r2SCAN shifted to the HSE06 gap gives KNaZn₂P₂ (P3̄m1, No. 164) a computed blueshift of the absorption onset from the bandgap of 0.05 eV, a direct-transition absorption onset at α = 10 × 10⁴ cm⁻¹ of 2.74 eV, an optical absorption coefficient for vertical transitions at a wavelength of 589 nm of 2.4 per μm and a maximum theoretical PV efficiency for a 0.5-micrometer-thick absorber (direct absorption only) of 24.2 %.
r2SCAN+rVV10 shifted to the HSE06 gap gives Pb₄GeTeS₄ (R3m, No. 160) a computed blueshift of the absorption onset from the bandgap of 0.21 eV, a direct-transition absorption onset at α = 10 × 10⁴ cm⁻¹ of 1.72 eV, an optical absorption coefficient for vertical transitions at a wavelength of 589 nm of 24 per μm and a maximum theoretical PV efficiency for a 0.5-micrometer-thick absorber (direct absorption only) of 25.2 %.
r2SCAN shifted to the HSE06 gap predicts that Ca₆Al₃Si₈N₁₈ (P1, No. 1) has a computed blueshift of the absorption onset from the bandgap of 0.04 eV, a direct-transition absorption onset at α = 10 × 10⁴ cm⁻¹ of 1.63 eV, an optical absorption coefficient for vertical transitions at a wavelength of 589 nm of 2.1 per μm and a maximum theoretical PV efficiency for a 0.5-micrometer-thick absorber (direct absorption only) of 28.2 %.
r2SCAN shifted to the HSE06 gap gives Na₂Ga₂SeS₂ (C2/m, No. 12) a computed blueshift of the absorption onset from the bandgap of 0.09 eV, a direct-transition absorption onset at α = 10 × 10⁴ cm⁻¹ of 3.64 eV, an optical absorption coefficient for vertical transitions at a wavelength of 589 nm of 0.00 per μm and a maximum theoretical PV efficiency for a 0.5-micrometer-thick absorber (direct absorption only) of 8.1 %.
r2SCAN+rVV10 shifted to the HSE06 gap gives LaCuSnSe₃ (Cmcm, No. 63) a computed blueshift of the absorption onset from the bandgap of 0.21 eV, a direct-transition absorption onset at α = 10 × 10⁴ cm⁻¹ of 2.53 eV, an optical absorption coefficient for vertical transitions at a wavelength of 589 nm of 2.1 per μm and a maximum theoretical PV efficiency for a 0.5-micrometer-thick absorber (direct absorption only) of 19.8 %.
r2SCAN shifted to the HSE06 gap gives Sr₂Cu₃O₄Br₂ (I4/mmm, No. 139) a computed blueshift of the absorption onset from the bandgap of 1.12 eV, a direct-transition absorption onset at α = 10 × 10⁴ cm⁻¹ of 3.51 eV, an optical absorption coefficient for vertical transitions at a wavelength of 589 nm of 0.00 per μm and a maximum theoretical PV efficiency for a 0.5-micrometer-thick absorber (direct absorption only) of 0.8 %.
r2SCAN+rVV10 shifted to the HSE06 gap gives C₂₆H₁₈N₄ (P1̄, No. 2) a computed blueshift of the absorption onset from the bandgap of 0.08 eV, a direct-transition absorption onset at α = 10 × 10⁴ cm⁻¹ of 2.46 eV, an optical absorption coefficient for vertical transitions at a wavelength of 589 nm of 0.29 per μm and a maximum theoretical PV efficiency for a 0.5-micrometer-thick absorber (direct absorption only) of 14.4 %.
r2SCAN shifted to the HSE06 gap predicts that Li₂AuNpO₆ (C2/m, No. 12) has a computed blueshift of the absorption onset from the bandgap of 0.26 eV, a direct-transition absorption onset at α = 10 × 10⁴ cm⁻¹ of 3.43 eV, an optical absorption coefficient for vertical transitions at a wavelength of 589 nm of 0.00 per μm and a maximum theoretical PV efficiency for a 0.5-micrometer-thick absorber (direct absorption only) of 14.6 %.
r2SCAN shifted to the HSE06 gap predicts that Ca₂Y₃NpN₆ (C2/m, No. 12) has a computed blueshift of the absorption onset from the bandgap of 0.39 eV, a direct-transition absorption onset at α = 10 × 10⁴ cm⁻¹ of 2.25 eV, an optical absorption coefficient for vertical transitions at a wavelength of 589 nm of 1.2 per μm and a maximum theoretical PV efficiency for a 0.5-micrometer-thick absorber (direct absorption only) of 16.0 %.
r2SCAN+rVV10 shifted to the HSE06 gap predicts that C₈H₈OS₂ (P1̄, No. 2) has a computed blueshift of the absorption onset from the bandgap of 0.12 eV, a direct-transition absorption onset at α = 10 × 10⁴ cm⁻¹ of 2.86 eV, an optical absorption coefficient for vertical transitions at a wavelength of 589 nm of 0.00 per μm and a maximum theoretical PV efficiency for a 0.5-micrometer-thick absorber (direct absorption only) of 4.7 %.
r2SCAN shifted to the HSE06 gap gives TbErAg2S4 (Cmm2) (remark: 4f levels left out) a computed blueshift of the absorption onset from the bandgap of 0.55 eV, a direct-transition absorption onset at α = 10 × 10⁴ cm⁻¹ of 3.33 eV, an optical absorption coefficient for vertical transitions at a wavelength of 589 nm of 0.00 per μm and a maximum theoretical PV efficiency for a 0.5-micrometer-thick absorber (direct absorption only) of 5.7 %.
r2SCAN+rVV10 shifted to the HSE06 gap predicts that USb₂S₆ (C2/m, No. 12) has a computed blueshift of the absorption onset from the bandgap of 0.34 eV, a direct-transition absorption onset at α = 10 × 10⁴ cm⁻¹ of 1.74 eV, an optical absorption coefficient for vertical transitions at a wavelength of 589 nm of 26 per μm and a maximum theoretical PV efficiency for a 0.5-micrometer-thick absorber (direct absorption only) of 22.7 %.